Simulation summary

Zr₂AuZn (space group P4mm)
functional: DFT (r2SCAN)
energy of formation: -0.39 eV per atom

PbMg₅Se₆ (space group C2/m)
functional: SevenNet-l3i5 (machine-learned potential)
energy of formation: -1.07 eV per atom

LaCu4Ag2 (space group I4/mmm)
functional: hybrid DFT (HSE06)
remark: doubtful: it includes the strain energy of another functional's geometry
energy of formation: -0.09 eV per atom

Cd3Be3S5Te (space group P3m1)
functional: DFT (r2SCAN)
energy of formation: -0.75 eV per atom

AuAl (space group Pnma)
functional: TPSS
remark: doubtful: it includes the strain energy of another functional's geometry
energy of formation: -0.34 eV per atom
observed: AuAl (β): formation enthalpy = -77.4 kJ/mol

CuHg₂InTe₄ (space group Cm)
functional: DFT-LDA
energy of formation: -0.16 eV per atom

Hf2TaNbGe2 (space group P-4m2)
functional: revTPSS
energy of formation: -0.68 eV per atom

AgNiIn₃ (space group P3m1)
functional: DFT (r2SCAN)
energy of formation: -0.09 eV per atom

Al4N2PSb (space group Cm)
functional: DFT-LDA
remark: doubtful: it includes the strain energy of another functional's geometry
energy of formation: -0.59 eV per atom

Ta₂CrCu (space group Fm-3m)
functional: hybrid DFT (HSE06)
energy of formation: 0.31 eV per atom

ScRh₂Si₂ (space group I4/mmm)
functional: SCAN
energy of formation: -1.15 eV per atom

RbLaSnBr₆ (space group P312)
functional: DFT-LDA
remark: doubtful: it includes the strain energy of another functional's geometry
energy of formation: -1.77 eV per atom

CaY₂O₄ (space group Cmcm)
functional: DFT (r2SCAN)
energy of formation: -3.62 eV per atom

Hf₂SnPtS₈ (space group P3m1)
functional: rVV10
energy of formation: -1.09 eV per atom

AgGaI4 (space group I-4)
functional: SOGGA
energy of formation: -0.59 eV per atom

HfSnSe4 (space group Cmmm)
functional: MACE-MPA-0 (machine-learned potential)
energy of formation: -0.67 eV per atom

La₂PtGa (space group Amm2)
functional: DFT (PBEsol)
energy of formation: -0.81 eV per atom

YLu2ScO6 (space group P1)
functional: SevenNet-0 (machine-learned potential)
energy of formation: -3.66 eV per atom

CdHg₂Zn₃S₆ (space group Pmm2)
functional: PBEsol+D3(BJ)
remark: doubtful: it includes the strain energy of another functional's geometry
energy of formation: -0.61 eV per atom

Ba2Ir2AgRhB4 (space group C222)
functional: DFT (PBEsol)
energy of formation: -0.25 eV per atom

Ga₂AlN₂As (space group P3m1)
functional: DFT (PBEsol)
energy of formation: -0.43 eV per atom

HfScB₄ (space group P6/mmm), 1:1 superlattice
functional: DFT (PBEsol)
energy of formation: -1.00 eV per atom

ordered Sn₁.₅Si₀.₅Pb₃ (space group R3m)
functional: vdW-DF2
energy of formation: 0.19 eV per atom

AlAgSeS (space group P3m1)
functional: DFT-LDA
energy of formation: -0.67 eV per atom